| formula | method | average distance an electron travels between collisions at 300 K [nm] |
|---|---|---|
| rock salt HfN | PBEsol | 6.032 |